Ru5Rh3 [Im-3m] was studied in HISS, where its theoretical bandgap equals 0.00 eV.
Within DFT-HSE06, TaMnPd6 [P4/mmm] is found to have a theoretical bandgap of 0.00 eV.
NbNiPt [Pma2] was studied in DFT-HSE06, where its theoretical bandgap equals 0.00 eV.
AuNi2IO6 [R3] (on the lattice of AgNi2IO6) was studied in PBEsol+DMFT, where its theoretical bandgap equals 0.00 eV.
Sr2Cd3ZnGa4 [P-4m2] was studied in WC, where its theoretical bandgap equals 0.00 eV.
Within DFT-HSE06, Cd3SbBr3 [Pm-3m] (-3.6% biaxial strain in the (111) plane, other dimensions held) is found to have a theoretical bandgap of 0.00 eV.
Cr6FePt5 [Immm] (on the lattice of Cr6FeCo5) was studied in DFT-PBEsol, where its theoretical bandgap equals 0.00 eV.
K2CuAuBr6 [I4/mmm] (on the lattice of K2CuAuCl6) was studied in DFT-HSE06, where its theoretical bandgap equals 0.00 eV.
Within DFT-HSE06, Fe2Pt [P-3m1] (at 10 GPa) is found to have a theoretical bandgap of 0.00 eV.
CaLa2SnO6 [R-3] was studied in DFT-PBEsol, where its theoretical bandgap equals 4.05 eV.
Within DFT-r2SCAN, LiHg2TlTe4 [P1] is found to have a theoretical bandgap of 0.25 eV.
Within DFT-HSE06, Mg2CdS2Te [Cmc21] (+1.5% biaxial strain in the (001) plane) is found to have a theoretical bandgap of 2.96 eV.